Bi₂In₃Sb₂ScTe₁₂, freestanding sheet | DFT (PBE) | ΔHf -0.32 eV/atom
monoclinic ordered Sn₀.₅Ge₀.₅Te in Cm | PET-OMat-S (machine-learned potential) | ΔHf -0.19 eV/atom
hexagonal CdMg₁₀Pb in P6̄2m | MACE-MPA-0 (machine-learned potential) | ΔHf -0.03 eV/atom
PdNiGe2 in P21/m | PW91 (remark: doubtful: it includes the strain energy of another functional's geometry) | ΔHf -0.37 eV/atom
monoclinic Al₅InP₆ in Cm | DFT (PBEsol) | ΔHf -0.51 eV/atom
TaNbW2S4Se4 in P-6m2 | r²SCAN+SOC (remark: doubtful: it includes the strain energy of another functional's geometry) | ΔHf -0.89 eV/atom
orthorhombic ordered Zr₀.₅Ti₀.₅Si in Pmc2₁ | DFT-LDA (remark: doubtful: it includes the strain energy of another functional's geometry) | ΔHf -0.91 eV/atom
Si2SnGe in Cm | SevenNet-l3i5 (machine-learned potential) | ΔHf 0.15 eV/atom
hexagonal B₄Ir₆LuY in P6/mmm | RPBE | ΔHf -0.68 eV/atom
cubic B₃GaP₄ in P4̄3m | DFT (PBEsol) | ΔHf -0.22 eV/atom
rhombohedral ordered AlP₀.₅As₀.₅ in R3m | DFT (PBEsol) | ΔHf -0.50 eV/atom
monoclinic ordered Cd₀.₈Zn₀.₂Se in Cm | PET-OMAD-S (machine-learned potential) | ΔHf -0.58 eV/atom
orthorhombic Mg₂O₃Zn in Immm | SevenNet-l3i5 (machine-learned potential) | ΔHf -2.24 eV/atom
orthorhombic NbScSi₄ in F222 | PET-OMat-S (machine-learned potential) | ΔHf -0.45 eV/atom
chalcopyrite As₂SiZn | PET-OMat-S+D3(BJ) (machine-learned potential) | ΔHf -0.14 eV/atom [lab value: formation enthalpy -92.9 kJ/mol]
monoclinic S₂Se₂SnZr in P2/m, freestanding sheet, 1 layer thick | DFT-LDA (remark: doubtful: it includes the strain energy of another functional's geometry) | ΔHf -0.91 eV/atom